## a-HfO2 with an OH site density of 6.7 sites/nm², reaction Si(nPr)Cl3 → Si(nPr)Cl2* + Cl* (Si(nPr)Cl3 = trichloro(propyl)silane), supercell area of 1.19 nm²
optB88-vdW//r2SCAN+rVV10 results
remark: not checked against measurements; one patch of a glass that a learned potential made; other bonds change too
reaction energy (from the separated reactants to the adsorbed products): -1.67 eV

## a-SiO2 with an OH site density of 4.1 sites/nm², reaction C2H6ClSi* + H2 → C2H7ClSi + H* at a full inhibitor layer of dichlorodimethylsilane (bound by SiMe2Cl2 + H* → SiC2H6Cl* + HCl; 2.8 per nm²), 1.45 nm² periodic slab, gas held at 10 Pa
transition-state theory on rev-vdW-DF2//r2SCAN+rVV10 results
remark: r2SCAN+rVV10 missed its lab check on layers' densities and losses; one patch of a glass that a learned potential made; the loss may only thin the layer; the slab has a lower form
log10 of the net rate per site in s⁻¹, ignoring competing reactions (150 °C): -27.2
log10 of the net rate per site in s⁻¹, ignoring competing reactions (250 °C): -21.6
log10 of the net rate per site in s⁻¹, ignoring competing reactions (350 °C): -17.8
log10 of the net rate per site in s⁻¹, ignoring competing reactions (450 °C): -15.0